Computed values

Crystal	Symmetry	System	measured	Method	Remark	Result
Pb4SnSe2Te3	Cm	neutral Pb vacancy (site 1 of 4), 30-atom cell	-	r2SCAN	-	mean outward shift of the defect site's first shell of neighbours 0.037 Å; largest shift of a host atom 0.434 Å
Ru3CoAgAl5	Cm	-	-	r2SCAN	-	density of states within about 0.4 eV of the Fermi level 0.360 states/eV per atom; spin polarisation near the Fermi level -20.06 %; largest spin moment on one atom 2.061 μB
Mg2CdZn2Se5	I-4m2	(1 0 0) slab, 6.2 Å slab	-	r2SCAN	-	electron affinity 3.6 eV
Pb2SnSSe2	Imm2	(100) surface, 8.5 Å film	-	HSEsol	-	calculated band gap 1.4 eV
Cs2ScAgF6	Fm-3m	(110) surface, 6.3 Å film	-	HSE06	-	calculated band gap 5.0 eV
pyrite-type RuS2	Pa-3	-	formation enthalpy = -0.679 eV/atom (298 K)	MACE-MPA-0 (machine-learned potential)	-	formation energy -0.6 eV per atom
Ti3B4	C2/m	-	-	PBEsol	-	density of states within about 0.4 eV of the Fermi level 0.411 states/eV per atom
double perovskite Ca2NiWO6	-	(0 1 0) slab, 8.3 Å slab	-	vdW-DF-cx	-	electron affinity 4.7 eV
GdCuO2	R-3m	(11-20) slab, 3.6 Å slab	-	HISS	-	calculated band gap 4.1 eV
Na3Ba3PBi2	P-62m	-	-	PBEsol	-	volume 33 Å³ per atom
Ca3Au4Zn7	P-1	neutral Au monovacancy (5-fold site), supercell size: 28 atoms	-	BEEF-vdW	-	density of states within about 0.4 eV of the Fermi level 0.428 states/eV per atom
Sr2CaYMg8Pt4	Cm	-	-	r2SCAN	-	density of states within about 0.4 eV of the Fermi level 0.517 states/eV per atom; energy of mixing from SrCaMg4Pt2 and SrYMg4Pt2 in the Amm2 structure 0.797 meV/atom
CsCl-type NiAl	-	-	-	HSE06	-	density of states within about 0.4 eV of the Fermi level 0.283 states/eV per atom
Mg5In2Ga	I4/mmm	(1 0 0) slab, 6.7 Å slab	-	HSE06	doubtful	density of states within about 0.2 eV of the Fermi level 0.433 states/eV per atom
YRh4Ge2	P4_2/mnm	Pt atom occupying a Rh lattice site, 1/16 substitution	-	r2SCAN	-	lattice constant a 7.679 Å; lattice constant c 3.842 Å; mean distance from the doped site to its 9 nearest neighbours 2.699 Å; change in volume per atom 0.369 %
YZn12	C2/m	-	-	SOGGA	-	density of states within about 0.4 eV of the Fermi level 0.219 states/eV per atom